Calculations on AlCl3 adsorbed on InP(100)-(2×2), ending in P dimers with one H each (coverage 0.72 × 10¹⁴ cm⁻², molecular state) with rev-vdW-DF2//r2SCAN+rVV10 (remark: not checked against measurements) yield an adsorption energy referenced to half a gas-phase Al$_{2}$Cl$_{6}$ molecule of -1.01 eV.
Calculations on atomic S on the Cu(110) surface (1.8 S atoms/nm², most stable site) with rev-vdW-DF2 (remark: this method missed its lab check on pure metals) yield an adsorption energy of S relative to H$_{2}$S(g) − H$_{2}$(g) (negative = exothermic) of -1.68 eV.
With r2SCAN+rVV10, we obtain for AlCl3 adsorbed on bare 4H-SiC(11-20) (coverage 0.93 × 10¹⁴ cm⁻², molecular state) (remark: this method missed its lab check) an adsorption energy referenced to half a gas-phase Al$_{2}$Cl$_{6}$ molecule of -2.90 eV.
Calculations on S/CoSi(100) (Co–Si-terminated surface) (1.3 S atoms per nm², energetically preferred site) with RPBE on rescaled rev-vdW-DF2 geometries (remark: the same calculation in rev-vdW-DF2 missed its lab check on pure metals; the clean slab may be magnetic) yield an adsorption energy of S relative to H$_{2}$S(g) − H$_{2}$(g) (negative = exothermic) of -0.97 eV.
Calculations on the reaction InCH3(g) → InCH3* (adsorption of a growth species) on clean GaAs(111)B-(2×2) surface (1.66 nm² supercell) with r2SCAN+rVV10 (remark: not checked against measurements; a bond of the slab itself opens) yield an adsorbate binding energy E$_{b}$ (negative if bound) of -1.83 eV.
With ωB97M-V//r2SCAN+rVV10, we obtain for AlMe3 adsorbed on aminated monoclinic HfO2(001), with 3.8 bridging NH2 and 3.8 bridging OH per nm² (undissociated, 0.95 molecules/nm²) (remark: not checked against measurements; the surface is metastable, as it has a lower form) a ΔE$_{ads}$ relative to ½ Al2(CH3)6(g) of -1.18 eV.
With rev-vdW-DF2//r2SCAN+rVV10, we obtain for the reaction AlCH3(g) → AlCH3* (adsorption of a growth species) on H-covered GaN(0001) surface with (2×2) periodicity and N adatoms (1.05 nm² supercell) (remark: not checked against measurements; a bond of the slab itself opens; includes a rearrangement of the surface) an adsorbate binding energy E$_{b}$ (negative if bound) of -2.91 eV.
Calculations on the chlorine atom adsorbed on the (111) surface of platinum (2.1 Cl atoms per nm², energetically preferred site) with BEEF-vdW on rescaled rev-vdW-DF2 geometries (remark: the same calculation in rev-vdW-DF2 missed its lab check on pure metals) yield an adsorption energy (Cl taken from gaseous HCl minus ½ H2, negative if exothermic) of -0.35 eV.
With RPBE-D3(0) on rev-vdW-DF2 geometries, we obtain for a defect-free freestanding 1H-TaS$_{2}$ monolayer with one Ne atom on it (remark: r2SCAN+rVV10 missed its lab check on the few such cases measured) a ΔE$_{ads}$ in the physisorption well (negative when bound) of -0.048 eV and an adsorption energy in the well inside the pore (vs. free gas, negative if bound) of 5.84 eV.
With BEEF-vdW on rescaled rev-vdW-DF2 geometries, we obtain for the sulfur atom adsorbed on the (110) surface of molybdenum (1.8 S atoms per nm², energetically preferred site) (remark: the same calculation in rev-vdW-DF2 missed its lab check on pure metals) an adsorption energy of S relative to H$_{2}$S(g) − H$_{2}$(g) (negative = exothermic) of -2.92 eV.
With r2SCAN+rVV10 on rescaled rev-vdW-DF2 geometries, we obtain for atomic N on the Ru(0001) surface (1.7 N atoms/nm², most stable site) (remark: the same calculation in rev-vdW-DF2 missed its lab check on pure metals) a ΔE_N = E(N*) + (3/2) E(H$_{2}$, gas) − E(*) − E(NH$_{3}$, gas) of -0.33 eV.
Calculations on one CO2 molecule on free-standing monolayer h-BN with a triangular nine-atom hole (six B and three N) whose 9 rim atoms each carry one H with HSE06-D3(BJ) on r2SCAN+rVV10 geometries (remark: r2SCAN+rVV10 missed its lab check on the few such cases measured) yield a ΔE$_{ads}$ in the physisorption well (negative when bound) of -0.270 eV.
Calculations on AlMe3 adsorbed on amorphous Si3N4 with 4.3 F and 4.3 NH per nm² (undissociated, 0.86 molecules/nm²) with rev-vdW-DF2//r2SCAN+rVV10 (remark: not checked against measurements; one small patch, and a learned potential made the glass; the surface is metastable, as it has a lower form) yield a ΔE$_{ads}$ relative to ½ Al2(CH3)6(g) of -0.48 eV.
Calculations on atomic N on the stepped Ir(211) surface (1.4 N atoms/nm², most stable site) with RPBE on rescaled rev-vdW-DF2 geometries (remark: the same calculation in rev-vdW-DF2 missed its lab check on pure metals) yield a ΔE_N = E(N*) + (3/2) E(H$_{2}$, gas) − E(*) − E(NH$_{3}$, gas) of 0.48 eV.
With r2SCAN+rVV10, we obtain for AlCl3 adsorbed on H-terminated diamond(111) (one H per surface C) (coverage 1.14 × 10¹⁴ cm⁻², molecular state) (remark: not checked against measurements) an adsorption energy referenced to half a gas-phase Al$_{2}$Cl$_{6}$ molecule of 0.25 eV.
With HSE06-D3(BJ)//r2SCAN+rVV10, we obtain for the reaction GaCH3(g) → GaCH3* (adsorption of a growth species) on adsorbate-free InN(11$\bar{2}$0) (1.40 nm² supercell) (remark: not checked against measurements) an adsorbate binding energy E$_{b}$ (negative if bound) of -2.72 eV.
With RPBE-D3(0) on r2SCAN+rVV10 geometries, we obtain for one neon atom on suspended defect-free graphene (remark: r2SCAN+rVV10 missed its lab check on the few such cases measured) a ΔE$_{ads}$ in the physisorption well (negative when bound) of -0.034 eV.
With RPBE-D3//r2SCAN+rVV10, we obtain for AlMe3 adsorbed on amorphous SiO2 with 2.1 OSiMe3 and 2.1 OH per nm² (undissociated, 0.69 molecules/nm²) (remark: not checked against measurements; distant slab atoms move, so it may depend on the cell's size; one small patch, and a learned potential made the glass; the surface is metastable, as it has a lower form) a ΔE$_{ads}$ relative to ½ Al2(CH3)6(g) of -0.47 eV.
With RPBE-D3//r2SCAN+rVV10, we obtain for Me2AlCl adsorbed on the Si(100)-(2×1) surface with each dimer atom capped by one H (undissociated, 0.85 molecules/nm²) (remark: not checked against measurements) an adsorption energy referenced to half a gas-phase [AlMe2Cl]2 molecule of 0.07 eV.
Calculations on atomic H on the Si-terminated tetragonal WSi2(112) surface (1.2 H atoms/nm², most stable site) with rev-vdW-DF2 (remark: this method missed its lab check on pure metals) yield an adsorption energy of H relative to ½ H$_{2}$(g) (negative = exothermic) of -0.61 eV.
With RPBE, we obtain for BH$_{3}$ on NH-terminated TiN(111), with 1 ML NH in the next-layer N sites (undissociated, 1.08 molecules/nm²) (remark: not checked against measurements; an idealized termination; a bond of the surface opens) an adsorption energy referenced to half a gas-phase B$_{2}$H$_{6}$ molecule of 0.25 eV.
Calculations on one He atom on free-standing monolayer 1T-HfS2 with one S vacancy in the upper face with HSE06-D3(BJ) on r2SCAN+rVV10 geometries (remark: r2SCAN+rVV10 missed its lab check on the few such cases measured) yield an adsorption energy (in its physisorption well on the upper side, negative if bound) of -0.036 eV.
With rev-vdW-DF2//r2SCAN+rVV10, we obtain for AlCl3 adsorbed on H-terminated Ge(111), with one H on each top Ge atom (coverage 0.80 × 10¹⁴ cm⁻², molecular state) (remark: not checked against measurements) an adsorption energy referenced to half a gas-phase Al$_{2}$Cl$_{6}$ molecule of -0.07 eV.
With BEEF-vdW on rescaled rev-vdW-DF2 geometries, we obtain for atomic C on the Si-terminated C54-TiSi2(111) surface (axes a < b < c, 1.5 C atoms/nm², most stable site) (remark: the same calculation in rev-vdW-DF2 missed its lab check on pure metals; the clean surface is partly reconstructed; a host atom moved far off its site) a ΔE$_{ads}$(C) vs. CH$_{4}$(g) − 2 H$_{2}$(g) (< 0 exothermic) of 1.67 eV.